DFT results

| Formula | Symmetry | Case | Theory | Remark | Result |
|---|---|---|---|---|---|
| Hf2Ti4In3 | C2/m | neutral O interstitial, 27-atom cell | PBEsol | - | density of states within about 0.4 eV of the Fermi level 0.932 states/eV per atom |
| ScNiCu | I4mm | substitutional Pt on the Cu site (Pt_{Cu}), 1 in 9 | PBEsol | - | density of states within about 0.4 eV of the Fermi level 0.708 states/eV per atom |
| Bi3SbS3Te3 | Cm | substitutional As on the S site (As_{S}) (next to 3 Bi), 1 in 9 | r2SCAN+D3(BJ) | - | calculated widest gap near the Fermi level 0.434 eV; calculated gap between filled and empty levels 0.000 eV |
| Zr5Te6 | P-3m1 | - | HISS | - | density of states within about 0.4 eV of the Fermi level 0.397 states/eV per atom |
| LaCrS3 | Pnma | (010) surface, 3.8 Å film | r2SCAN | - | electron affinity 4.9 eV |
| NbPtCu | - | (11-20) thin film, about 9 Å thick, with Mn for the outermost Cu | PBEsol | - | density of states within about 0.2 eV of the Fermi level 0.944 states/eV per atom; spin polarisation near the Fermi level -11.02 %; largest spin moment on one atom 3.685 μB |
| Y2MnPt3Si4 | P-4m2 | substitutional Mo on the Mn site (Mo_{Mn}), 1 in 4 | r2SCAN | - | lattice constant a 4.113 Å; lattice constant c 10.14 Å; mean distance from the doped site to its 4 nearest neighbours 2.448 Å; change in volume per atom 3.031 % |
| Sr3LaPt8 | Cm | neutral La-on-Sr antisite defect (La_{Sr}) (next to 1 La, 12 Pt and 3 Sr), 36-atom cell | r2SCAN+D3(BJ)+SOC | - | density of states within about 0.4 eV of the Fermi level 0.570 states/eV per atom |
| RbCuMnS2 | I-4m2 | - | PBEsol+DMFT | - | largest lasting moment of a d shell in the paramagnet 4.705 μB; largest instantaneous moment of a d shell 4.737 μB |
| YScTa2O8 | P2 | neutral H interstitial, 24-atom cell | r2SCAN | - | net spin moment of the cell 1 μB; largest spin moment on one atom 0.329 μB |
| As4TeS5 | Cm | - | vdW-DF-C09 | doubtful: it includes the strain energy of another functional's geometry | energy of mixing from As2Te3 and As2S3 in the C2/m structure 1.776 meV/atom |
| Sc2Te3 | P-1 | substitutional Sb on the Te site (Sb_{Te}) (4-fold site), 1 in 18 | MACE-MPA-0 (machine-learned potential) | - | substitution energy 1.5 eV |
| Pd6S | P-31c | neutral Pd self-interstitial (Pd_{i}), 42-atom cell | PBEsol | - | density of states within about 0.4 eV of the Fermi level 0.694 states/eV per atom |
| Cs2Ga2As2O | C2/m | (110) surface, 3.8 Å film | LDA | doubtful: it includes the strain energy of another functional's geometry | surface energy 0.4 J/m2 |
| Mg4NiO5 | C2/m | (100) surface, 12.8 Å film | r2SCAN+rVV10 | doubtful | work function 4.2 eV |
| KSrRhH6 | F-43m | neutral H self-interstitial (H_{i}), 36-atom cell | DSH | doubtful | calculated widest gap near the Fermi level 2.385 eV |
| Tl3WO3F3 | R3 | - | rSCAN | doubtful: it includes the strain energy of another functional's geometry | formation energy -2.1 eV/atom |
| Ag2Al | P4/nmm | (100) surface, 7.1 Å film | WC | - | work function 4.0 eV |
| La6TiNbBi10 | P-31m | - | PBEsol | - | formation energy -0.8 eV/atom |
| CaO2 | C2/c | (010) surface, 7.1 Å film | r2SCAN | - | ionization potential 4.4 eV |
| TaPt | Pmma | - | r2SCAN+SOC | - | volume 16 Å³/atom |
| MgZn6S7 | R3m | neutral missing Zn atom (v_{Zn}) (site 3 of 6), 42-atom cell | PBEsol | doubtful | net spin moment of the cell 0.166 μB; largest spin moment on one atom 0.032 μB |
| Ge4Bi3InTe10 | Pm | - | r2SCAN+rVV10 | - | density of states within about 0.4 eV of the Fermi level 0.205 states/eV per atom |
| Al2PAs | P-6m2 | (11-20) surface, 5.5 Å film | r2SCAN | - | ionization potential 5.7 eV |